Simulation summary

With r2SCAN, we obtain for InKCl3F (space group Pmmn) a magnetic moment of 0.00 μB/atom.

Calculations on the ruthenium rhodium germanide Ru3Rh3Ge8 (space group I-4) with r2SCAN, from the Fermi surface yield a mean intraband plasma frequency of 1.94 eV.